Calculated properties

| compound | space group | system | theory | result |
|---|---|---|---|---|
| HfVGa | - | (100) film, about 9 Å thick (on the ordered crystal's own axes), with In for the outermost Ga | DFT (PBEsol) | N(E) within ~0.2 eV of EF 1.047 states/eV per atom |
| Mg3Au2Zn2 | Cmmm | (110) surface, 11.9 Å film | DFT (PBEsol) | N(E) within ~0.2 eV of EF 0.364 states/eV per atom |
| tetragonal Ti2WRh(110) | No. 123 | film thickness 4.4 Å | DFT (r2SCAN) | N(E) within ~0.2 eV of EF 1.358 states/eV per atom |
| tetragonal Pd4Te | No. 114 | - | hybrid DFT (HSE06) | N(E) within ~0.2 eV of EF 0.303 states/eV per atom |
| orthorhombic Fe3PtNi2(100) | No. 65 | film thickness 5.4 Å | DFT (PBEsol) | N(E) within ~0.2 eV of EF 1.006 states/eV per atom; spin polarization ratio near the Fermi energy -57.05 %; maximum atom-resolved spin moment 3.030 Bohr magnetons |
| monoclinic AgInSn3(001) | No. 12 | film thickness 17.4 Å | DFT (r2SCAN) | N(E) within ~0.2 eV of EF 0.437 states/eV per atom |
| rhombohedral Hf2ZnC(11-20) | No. 166 | film thickness 4.9 Å | hybrid DFT (HSE06) | N(E) within ~0.2 eV of EF 0.780 states/eV per atom |
| orthorhombic Nb2W2Mo(110) | No. 42 | film thickness 7.8 Å | AM05 | N(E) within ~0.2 eV of EF 0.952 states/eV per atom |